* Pca2_1 Hf0.5Zr0.5O2 (111) slab in vacuum (4 cation layers), polar axis c, Hf and Zr in alternate planes, with 4 H2O taken up on each face and 1 × (H⁺ taken off on the positive face and H⁺ added on the negative face) per 45 Å² cell: r2SCAN on r2SCAN+rVV10 geometries (remark: not checked against measurements; some molecules are loosely bound and turn easily; sensitive to the arrangement of H) vacuum-level shift on going from the negatively to the positively polarised face 0.61 eV
* Pca2_1 HfO2 (101) slab in vacuum (8 cation layers), polar axis c, with 1 × (O replaced by N on the positive face and H⁺ added on the negative face) per 36 Å² cell: HSE06 on r2SCAN+rVV10 geometries (remark: not checked against measurements; sensitive to the arrangement of H) vacuum-level shift on going from the negatively to the positively polarised face 0.84 eV, Δ(E_vac − E_VBM) relative to the bare film (bulk VBM, mean of the two faces) -0.35 eV
* Pca2_1 ZrO2 (111) slab in vacuum (5 cation layers), polar axis c, with 2 × (O replaced by 2 F) on each face per 46 Å² cell: r2SCAN on r2SCAN+rVV10 geometries (remark: not checked against measurements; it may have no barrier to the lower form; only metastable) vacuum-level shift on going from the negatively to the positively polarised face -1.30 eV